DFT results

| crystal | symmetry | case | functional | remark | binding energy (positive if they attract) (between neutral defects) [eV] |
|---|---|---|---|---|---|
| monoclinic hafnium oxide | P21/c | Al_Hf–Sc_Hf | HSE06 | the host may rearrange around Al_Hf–Sc_Hf(0) | 1.64 |